{"compound": "interstitial oxygen near the interfaces of SiO2 with the two polar faces of GaN", "system": "5.1 Å into the GaN from interface 2, the N face, (000-1), of GaN against SiO2, bonded to 4 Ga at charge +2, bonded to 3 Ga at charge -2", "method": "DFT-r2SCAN", "remark": "one site in one model; shallow levels aren't counted; includes a wider rearrangement of the stack; the defect moves or rebonds away from this site", "stable defect charge at E_F − E_V = 0, with E_V that of GaN [e]": 2, "equilibrium charge state with E_F at the conduction band edge of GaN [e]": -2}